{"compound": "4H-silicon carbide", "system": "Se_C center, 4H polytype, charge +1, spin 1/2, on the hexagonal site of C, about Cs symmetry, nucleus: C with 4 Si at 1.87 to 1.89 Å, 3.17 Å from the atom with the most spin", "method": "HSE06 hybrid DFT", "remark": "rough, as it's sensitive to the k-mesh", "principal ¹³C hyperfine value (smallest in size) [MHz]": 18.0, "principal ¹³C hyperfine value (middle in size) [MHz]": 18.2, "principal ¹³C hyperfine value (largest in size) [MHz]": 22.4, "core-polarization part of the isotropic ¹³C hyperfine coupling [MHz]": -0.49}
{"compound": "cubic diamond (carbon)", "system": "Hᵢ-Mg_C complex, charge 0, spin 1/2, about Cs symmetry, nucleus: C with 4 C at 1.47 to 1.56 Å, 1.47 Å from the atom with the most spin, mean of 2 alike", "method": "HSE06 hybrid DFT", "principal ¹³C hyperfine value (smallest in size) [MHz]": -7.26, "principal ¹³C hyperfine value (middle in size) [MHz]": -12.7, "principal ¹³C hyperfine value (largest in size) [MHz]": -14.1, "core-polarization part of the isotropic ¹³C hyperfine coupling [MHz]": -0.55}